DFT results

1. C_O substitutional defect near the amorphous SiO2–amorphous InGaZnO4 interface, model 2, 1.7 Å into the a-SiO2 from interface 1: TASK (remark: one site in one model; includes a wider rearrangement of the stack; an unsure charge correction; the same calculation in HSE06 missed its lab check) defect level (+4/+1) above E_V of a-InGaZnO4 1.05 eV
2. C_O with added H near the a-HfO2/a-InGaZnO4 interface, 0.9 Å into the a-InGaZnO4 from interface 1: HISS (remark: one site in one model; the passivant doesn't stay bonded at the defect; includes a wider rearrangement of the stack; an unsure charge correction; its depth differs with its charge; the same calculation in HSE06 missed its lab check) defect level (+7/+5) above E_V of a-InGaZnO4 2.53 eV
3. oxygen interstitial near the heterointerface of an amorphous Al2O3 film on amorphous InGaZnO4, depth 6.0 Å in amorphous InGaZnO4 measured from interface 2, 2 O bonds in the +2 charge state, 1 Ga + 3 In + 1 Zn bonds in the -2 charge state: r2SCAN (remark: one site in one model; a metastable level in HSE06; the glass itself may hold the carrier; includes a wider rearrangement of the stack; not converged with the cell's size; the same calculation in HSE06 missed its lab check) defect level (+2/+1) above E_V of a-InGaZnO4 0.23 eV, defect level (-1/-2) above E_V of a-InGaZnO4 0.51 eV